Simulation summary

With PBE0-D3(BJ)//ωB97X-D3(BJ), we obtain for the gas-phase ion-pair formation e⁻ + BHEt2 → BHEt⁺ + C2H5⁻ + e⁻ (remark: not checked against measurements) a thermochemical threshold energy at 0 K of 11.47 eV. Calculations on the gas-phase electron-impact dissociative ionization e + YCl3(OH2) → YCl2(OH2)⁺ + Cl + 2e with ωB97M-V//ωB97X-D3(BJ) (remark: not checked against measurements) yield a thermochemical threshold energy at 0 K of 11.27 eV. With CCSD(T)//ωB97X-D3(BJ), we obtain for the dissociative attachment of a free electron to AlH(PH3) (gas phase, products Al(PH3)⁻ and H) (remark: not checked against measurements) a thermochemical threshold energy at 0 K of 2.55 eV. With B2GP-PLYP-D3(BJ)//ωB97X-D3(BJ), we obtain for the gas-phase dissociative ionization e⁻ + AlMe2(acac) → AlMe2⁺ + acac + 2 e⁻ (acac: acetylacetonato) (remark: not checked against measurements) a thermochemical threshold energy at 0 K of 12.12 eV. Calculations on the gas-phase dissociative ionization e⁻ + GaMe2F → GaMe2⁺ + F + 2 e⁻ with CCSD(T)//ωB97X-D3(BJ) (remark: not checked against measurements) yield a thermochemical threshold energy at 0 K of 11.85 eV. Calculations on the gas-phase dissociative ionization e⁻ + SbO2F → SbOF + O⁺ + 2 e⁻ with B2GP-PLYP-D3(BJ)//ωB97X-D3(BJ) (remark: not checked against measurements) yield a thermochemical threshold energy at 0 K of 15.68 eV. Calculations on the dissociative (e, 2e) ionisation of an isolated Li(allyl) molecule into a singly charged lithium cation and neutral allyl with r2SCAN-D4//ωB97X-D3(BJ) (remark: not checked against measurements) yield a thermochemical threshold energy at 0 K of 7.36 eV. With ωB97M-V//ωB97X-D3(BJ), we obtain for the loss of F⁻ from POF on gas-phase electron attachment to leave neutral PO (remark: not checked against measurements) a thermochemical threshold energy at 0 K of 2.35 eV. Calculations on the gas-phase ion-pair formation e⁻ + OsBr4 → OsBr3⁺ + Br⁻ + e⁻ with ωB97M-V//ωB97X-D3(BJ) (remark: not checked against measurements; a ground state's spin is unsure) yield a thermochemical threshold energy at 0 K of 7.74 eV. With CCSD(T)//ωB97X-D3(BJ), we obtain for ion-pair production in the gas phase (e + GeCl3I → GeCl3⁺ + I⁻ + e) (remark: not checked against measurements) a thermochemical threshold energy at 0 K of 8.04 eV. Calculations on the gas-phase dissociative ionization e⁻ + MoMeCl5 → MoMeCl4 + Cl⁺ + 2 e⁻ with r2SCAN-D4//ωB97X-D3(BJ) (remark: not checked against measurements) yield a thermochemical threshold energy at 0 K of 14.59 eV. With ωB97M-V//ωB97X-D3(BJ), we obtain for ion-pair production in the gas phase (e + IrOCl → IrCl⁺ + O⁻ + e) (remark: not checked against measurements; unsure, as CCSD(T) disagrees) a thermochemical threshold energy at 0 K of 12.48 eV. Calculations on the gas-phase dissociative ionization e⁻ + SiI(OMe) → Si(OMe) + I⁺ + 2 e⁻ with ωB97M-V//ωB97X-D3(BJ) (remark: not checked against measurements) yield a thermochemical threshold energy at 0 K of 13.48 eV. With B2GP-PLYP-D3(BJ)//ωB97X-D3(BJ), we obtain for the gas-phase dissociative electron attachment e⁻ + Cu(C2H4) → Cu⁻ + C2H4 (remark: not checked against measurements) a thermochemical threshold energy at 0 K of -0.84 eV. With r2SCAN-D4//ωB97X-D3(BJ), we obtain for the gas-phase dissociative electron attachment e⁻ + SiHFClI → SiHFI + Cl⁻ (remark: not checked against measurements) a thermochemical threshold energy at 0 K of 1.06 eV. Calculations on the gas-phase dissociative ionization e⁻ + Pd(CO)4 → Pd(CO)3 + CO⁺ + 2 e⁻ with ωB97M-V//ωB97X-D3(BJ) (remark: not checked against measurements) yield a thermochemical threshold energy at 0 K of 14.58 eV. Calculations on the gas-phase dissociative electron attachment e⁻ + GaF2Cl → GaFCl⁻ + F with B2GP-PLYP-D3(BJ)//ωB97X-D3(BJ) (remark: not checked against measurements) yield a thermochemical threshold energy at 0 K of 2.21 eV. With PBE0-D3(BJ)//ωB97X-D3(BJ), we obtain for the gas-phase dissociative electron attachment e⁻ + CoCp(CO) → CoCp⁻ + CO (remark: not checked against measurements; a structure keeps a stray imaginary mode) a thermochemical threshold energy at 0 K of 1.29 eV. With PBE0-D3(BJ)//ωB97X-D3(BJ), we obtain for the gas-phase electron-impact dissociative ionization e + TeO2Cl → TeO2⁺ + Cl + 2e (remark: not checked against measurements) a thermochemical threshold energy at 0 K of 12.06 eV. With ωB97M-V//ωB97X-D3(BJ), we obtain for dissociative electron ionisation of an isolated MoF4(NH2) molecule into MoF4⁺, neutral NH2 and 2 outgoing electrons (remark: not checked against measurements) a thermochemical threshold energy at 0 K of 12.49 eV. With PBE0-D3(BJ)//ωB97X-D3(BJ), we obtain for the gas-phase ion-pair formation e⁻ + CHBrI → CHI⁺ + Br⁻ + e⁻ (remark: not checked against measurements) a thermochemical threshold energy at 0 K of 8.54 eV. With r2SCAN-D4//ωB97X-D3(BJ), we obtain for the gas-phase dissociative ionization e⁻ + SbMe2(NHMe) → SbMe(NHMe)⁺ + CH3 + 2 e⁻ (remark: not checked against measurements) a thermochemical threshold energy at 0 K of 8.77 eV. Calculations on dissociative electron ionisation of an isolated ScCl3(AsH3) molecule into ScCl3⁺, neutral AsH3 and 2 outgoing electrons with ωB97M-V//ωB97X-D3(BJ) (remark: not checked against measurements) yield a thermochemical threshold energy at 0 K of 11.70 eV. Calculations on the gas-phase dissociative ionization e⁻ + ZnEt2(SMe2) → ZnEt(SMe2) + C2H5⁺ + 2 e⁻ with PBE0-D3(BJ)//ωB97X-D3(BJ) (remark: not checked against measurements) yield a thermochemical threshold energy at 0 K of 10.89 eV.